| Crystal | Symmetry | Theory | Result |
|---|---|---|---|
| B2 AuMg | Pm-3m | DFT-PBEsol | c44 58.22 GPa; direction-averaged ωp 8.830 eV; ρ0λ averaged over transport directions 8.719 10⁻¹⁶ Ω m²; isotropic Poisson ratio (VRH) 0.345; isotropic aggregate VP 3.569 km/s; polycrystalline transverse sound velocity 1.735 km/s |
| ZrHf₂C₂N | P3m1 | DFT-r2SCAN | wavenumber of the lowest-lying optical phonon at the Brillouin zone centre (negative if imaginary) 110.4 cm⁻¹ |